| formula | system | functional | result |
|---|---|---|---|
| F-terminated Si(100)-(2×1), one F per dimer atom | etch step (*Si)2(*SiF)SiF + H(g) → (*Si)2SiHF + *SiF• (H• breaking the Si-Si dimer bond), 1.18 nm² cell | r²SCAN+rVV10 | change in zero-point energy from the separated reactants to the product 0.20 eV |
| H-covered Si(001)-2×1, with its top three layers of Ge | reaction H* + H* → H2(g) (recombinative desorption) at neighbouring atoms of two dimers in one row (Ge-H and Ge-H), 2.36 nm² cell | r²SCAN+rVV10 | difference in zero-point energy between the separated products and the reactant state (products minus reactant) -0.14 eV |